First-principles data

formula	symmetry	method	remark	formation energy [eV per atom]
monoclinic intermetallic Mn3FePt4	P2/m	GAM	doubtful: it includes the strain energy of another functional's geometry	-0.39